{"formula": "trigonal ScTi3Fe8", "sg": "#156", "xc": "r2SCAN meta-GGA", "lowest zone-centre optical mode frequency [cm⁻¹]": 130, "highest Γ-point phonon frequency without LO–TO splitting [cm⁻¹]": 375}
{"formula": "orthorhombic NiC4N3", "sg": "#69", "xc": "r²SCAN+rVV10", "lowest zone-centre optical mode frequency [cm⁻¹]": 55, "frequency of the highest optical mode at the Γ point (LO–TO splitting included) [cm⁻¹]": 2293}
{"formula": "hexagonal LaPt3Be2", "sg": "#191", "xc": "r2SCAN meta-GGA", "lowest zone-centre optical mode frequency [cm⁻¹]": 73, "highest Γ-point phonon frequency without LO–TO splitting [cm⁻¹]": 538}
{"formula": "monoclinic CsHg4Cl5", "sg": "#8", "xc": "r²SCAN+rVV10", "lowest zone-centre optical mode frequency [cm⁻¹]": 20, "frequency of the highest optical mode at the Γ point (LO–TO splitting included) [cm⁻¹]": 275}
{"formula": "tetragonal Ca4SbAsO", "sg": "#107", "xc": "r²SCAN+rVV10", "lowest zone-centre optical mode frequency [cm⁻¹]": 92, "frequency of the highest optical mode at the Γ point (LO–TO splitting included) [cm⁻¹]": 433}
{"formula": "Co2Pt", "sg": "Cmcm", "xc": "r2SCAN meta-GGA", "lowest zone-centre optical mode frequency [cm⁻¹]": 116, "highest Γ-point phonon frequency without LO–TO splitting [cm⁻¹]": 246}
{"formula": "triclinic ordered Se4I0.5Br0.5", "sg": "#1", "xc": "r²SCAN+D4", "lowest zone-centre optical mode frequency [cm⁻¹]": 27, "frequency of the highest optical mode at the Γ point (LO–TO splitting included) [cm⁻¹]": 250}
{"formula": "α-KNO3", "sg": "Pnma", "xc": "r²SCAN+rVV10", "lowest zone-centre optical mode frequency [cm⁻¹]": 53, "highest Γ-point phonon frequency without LO–TO splitting [cm⁻¹]": 1474}
{"formula": "tetragonal CaVHO2", "sg": "#140", "xc": "r2SCAN meta-GGA", "lowest zone-centre optical mode frequency [cm⁻¹]": -80, "highest Γ-point phonon frequency without LO–TO splitting [cm⁻¹]": 2016}
{"formula": "rhombohedral BeCN2", "sg": "#160", "xc": "r²SCAN+rVV10", "lowest zone-centre optical mode frequency [cm⁻¹]": 245, "frequency of the highest optical mode at the Γ point (LO–TO splitting included) [cm⁻¹]": 2417}
{"formula": "trigonal ordered Sr0.5Ca0.5Cu2S2", "sg": "#164", "xc": "r²SCAN+rVV10", "lowest zone-centre optical mode frequency [cm⁻¹]": 32, "frequency of the highest optical mode at the Γ point (LO–TO splitting included) [cm⁻¹]": 345}
{"formula": "monoclinic AgAl2Cl7", "sg": "#9", "xc": "r²SCAN+rVV10", "lowest zone-centre optical mode frequency [cm⁻¹]": 27, "highest Γ-point phonon frequency without LO–TO splitting [cm⁻¹]": 563}